Calculated properties

When Nd4N2Se3 (C2/c) (at 300 K) is calculated with r²SCAN, the frequency below which heat is carried (50%) is 44 cm-1 and the frequency below which heat is carried (90%) is 157 cm-1. We ran r²SCAN on Pd7Ga3 (C2/m) and found that its percent change of axes for 1 percent of volume (a) is 0.32, its percent change of axes for 1 percent of volume (b) is 0.26 and its percent change of axes for 1 percent of volume (c) is 0.42. When CaReO4Cl·2H2O (Cmcm) is calculated with HSE06, the electronic permittivity is 2.64, the refractive index is 1.62, the birefringence is 0.040, the reflectance below the gap is 0.057 and the electronic polarisability is 14.0 Å³ per formula unit. We ran r²SCAN on Fe2 K1 Se3 (Cmcm) and found that its energy of formation is -0.8 eV/atom.